Calculated properties

r2SCAN run on C14 Ni3SiTa2 finished: enthalpy of formation = -0.51 eV/atom
rev-vdW-DF2 run on CN2OSr2 (No. 72) finished: enthalpy of formation = -1.55 eV/atom